With HSE06-D3(BJ)//r2SCAN+rVV10, we obtain for the reaction H2(g) + F* → H* + HF(g) (exchange with a surface group; the two bonds swap partners) at a surface Si atom on Si(111) surface with F termination (1.15 nm² cell) (remark: not checked against measurements) a precursor-state adsorption energy before reaction (negative = bound) of -0.05 eV, a reaction energy from separated reactants to separated products of 0.73 eV, an E(adsorbed products) − E(separated reactants), before desorption of 0.56 eV and a desorption energy of the gaseous product of 0.17 eV.